Calculated properties

Task: estimate the rev-vdW-DF2 result for Pb2SbTaO6 (Pmm2).
Answer: E_form -1.84 eV/atom

Q: What does MACE-MPA-0+D3(BJ) (machine-learned potential) give for CdZn5S4Se2 (P3m1)?
A: The E_form is -0.76 eV/atom.

Task: estimate the PBEsol result for HgAg6Cl8 (Fm-3m).
Answer: E_form -0.46 eV/atom

Task: estimate the PBEsol result for SnSi2O6 (C222).
Answer: E_form -2.33 eV/atom

When SiC (phase not stated) is measured, the formation enthalpy is -15 kcal/mol (298 K).
Q: What does optB88-vdW give for 2H-SiC (P63mc) (remark: doubtful: it includes the strain energy of another functional's geometry)?
A: The E_form is -0.27 eV/atom.

Q: What does PBEsol give for LaSbAl2O6 (R32)?
A: The E_form is -2.77 eV/atom.

Q: What does PBEsol give for intermetallic RhCo (Fd-3m)?
A: The E_form is 0.08 eV/atom.

Q: What does MACE-MPA-0 (machine-learned potential) give for TiTaCo3Al3 (Pmm2)?
A: The E_form is -0.27 eV/atom.

Q: What does r2SCAN give for TaNbCN (Amm2) (initial symmetry Pm) (remark: doubtful: it includes the strain energy of another functional's geometry)?
A: The E_form is -0.91 eV/atom.

Task: estimate the PET-MAD-S 1.6 (machine-learned potential) result for Sn2PtS5Se (P3m1) (remark: doubtful: it includes the strain energy of another functional's geometry).
Answer: E_form -0.47 eV/atom

In experiments on LiNbO3 (hexagonal, R3c), the formation enthalpy is -1365.2 kJ/mol, or -2.8299 eV/atom (298 K).
Q: What does SevenNet-0 (machine-learned potential) give for ilmenite-type LiNbO3?
A: The E_form is -2.49 eV/atom.

Task: estimate the WC result for cesium indium sulfide (CsInS3) (P21/c) (remark: doubtful: it includes the strain energy of another functional's geometry).
Answer: E_form -0.75 eV/atom

Q: What does MACE-MPA-0 (machine-learned potential) give for a 2D sheet of Sn2HfTe4Se2?
A: The E_form is -0.45 eV/atom.

Task: estimate the PBEsol result for Hf2Ti4C3N3 (Cm).
Answer: E_form -1.44 eV/atom

Q: What does PBE give for SiPdGe (P4/nmm) (remark: doubtful: it includes the strain energy of another functional's geometry)?
A: The E_form is 0.07 eV/atom.

Task: estimate the PET-OMat-S (machine-learned potential) result for Cu2Sc2S3Se (C2).
Answer: E_form -1.11 eV/atom